DFT results

GGA-PBEsol predicts that Sn2GeSi3N8 [Pm] has a volume of 12.5 Å³/atom. PW91 predicts that GST124 [I$\bar{4}$m2, no. 119] has a volume of 32.5 Å³/atom. MACE-MPA-0+D3(BJ) (machine-learned potential) gives GaAl3N4 [Pm] (+2% biaxial strain in the (010) plane) a volume of 11.0 Å³/atom. DFT-LDA gives Mg$_{2}$Cd$_{2}$ZnHgTe$_{6}$ [C2, no. 5] a volume of 31.7 Å³/atom.